NiAs-type magnesium telluride(11-20) slab, 6.3 Å film / DFT (LDA) / CBM depth below vacuum: 4.75 eV
ordered Cs0.5Rb0.5InO(010) slab (space group Cm, No. 8), 7.1 Å film / r²SCAN+D3(BJ)-ATM (remark: doubtful: the cells may differ in a second way, such as a distortion that only some of them made, so their differences needn't come from the stated change) / CBM depth below vacuum: 2.07 eV
CoPS3 (cobalt phosphorus trisulfide) (space group C2/m, No. 12), sheet, 2 layers / r²SCAN+rVV10 / CBM depth below vacuum: 4.79 eV
BaZnO2 (space group Pnma), (100) surface, 14.9 Å film / DFT (PBEsol) / CBM depth below vacuum: 1.75 eV
AgV2O6(100) slab (space group P-1, No. 2), 13.8 Å film / hybrid DFT (HSE06) (remark: doubtful) / CBM depth below vacuum: 6.20 eV
LiCl2(100) slab (space group P-1, No. 2), 14.0 Å film / hybrid DFT (HSE06) / CBM depth below vacuum: 3.80 eV
YCuOSe (space group P4/nmm), (100) surface, 9.6 Å film / DFT (PBEsol) / CBM depth below vacuum: 2.79 eV
Sr2AlBiO6 (space group I4/m), (100) surface, 11.1 Å film / r²SCAN+rVV10 / CBM depth below vacuum: 5.61 eV
ordered Ge0.75Si0.25(010) slab (space group Pmm2, No. 25), 13.0 Å film, hydrogen-capped / mBEEF / CBM depth below vacuum: 3.92 eV
TiZrMgO5(001) slab (space group C2/m, No. 12), 10.2 Å film / rMS-RPBEl / CBM depth below vacuum: 3.42 eV
Sb2Te5 (space group C2/m, No. 12), sheet, 1 layer / DFT (LDA) / CBM depth below vacuum: 4.59 eV
RbMgMnCl6 (space group C2), (100) surface, 13.0 Å film / hybrid DFT (HSE06) / CBM depth below vacuum: 6.07 eV
ZnMg2N2(100) slab (space group C2/m, No. 12), 18.5 Å film / hybrid DFT (HSE06) / CBM depth below vacuum: 3.27 eV
WSTe (space group P6_3mc, No. 186), sheet, 2 layers / HSE06@PBE (remark: doubtful) / CBM depth below vacuum: 2.76 eV
Li3BrI2(010) slab (space group Imm2, No. 44), 13.1 Å film / r²SCAN+rVV10 / CBM depth below vacuum: 2.04 eV
RbI3 (rubidium triiodide) (space group Pnma, No. 62), (010) face, 13.1 Å film / DFT (r2SCAN) / CBM depth below vacuum: 4.01 eV
Mg3SSe2 (space group Immm), (100) surface, 9.5 Å film / r²SCAN+D4 / CBM depth below vacuum: 3.45 eV
SrRuFeO6 (space group P312), (11-20) surface, 7.6 Å film / DFT (r2SCAN) / CBM depth below vacuum: 5.77 eV
GaCdNO(100) slab (space group Pca2_1, No. 29), 11.6 Å film / DFT (LDA) / CBM depth below vacuum: 5.00 eV
KAuO2 (space group Cmcm), (100) surface, 4.3 Å film / DFT (PBEsol) / CBM depth below vacuum: 1.93 eV
ScSb3Se4Te2, sheet / DFT (LDA) (remark: doubtful) / CBM depth below vacuum: 5.09 eV
Mo4Se7S (space group R3m), sheet, 2 layers / LDA+SOC (remark: doubtful) / CBM depth below vacuum: 4.08 eV
ordered In0.2Al0.8P0.6Sb0.4(11-20) slab (space group R3m, No. 160), 6.2 Å film / sX-LDA / CBM depth below vacuum: 5.00 eV
RaSr2F6 (space group I4/mmm), (100) surface, 6.3 Å film / DFT (r2SCAN) / CBM depth below vacuum: 0.60 eV
Ba2CdAsBi (space group Cmc21), (100) surface, 7.1 Å film / PBEsol+D3(BJ) / CBM depth below vacuum: 3.28 eV
ScYCSe(11-20) slab (space group R3m, No. 160), 5.4 Å film / EV93 / CBM depth below vacuum: 2.57 eV
Bi2PoSe2 (space group R3m, No. 160), sheet, 1 layer / r²SCAN+D3(BJ) (remark: doubtful) / CBM depth below vacuum: 5.06 eV
MgCdSSe (space group Pmc21), (010) surface, 21.5 Å film / DFT (PBEsol) / CBM depth below vacuum: 4.47 eV
SrAuAs (space group P-6m2), (11-20) surface, 4.4 Å film / hybrid DFT (HSE06) / CBM depth below vacuum: 2.80 eV
Pb2MgS2Se(11-20) slab (space group P3m1, No. 156), 10.1 Å film / DFT (PBEsol) / CBM depth below vacuum: 3.79 eV
ZrCu2S3 (space group P2_1/m, No. 11), sheet, 3 layers / BEEF-vdW / CBM depth below vacuum: 4.95 eV
BiAgSr(001) slab (space group P4/nmm, No. 129), 7.5 Å film / TASK / CBM depth below vacuum: 1.43 eV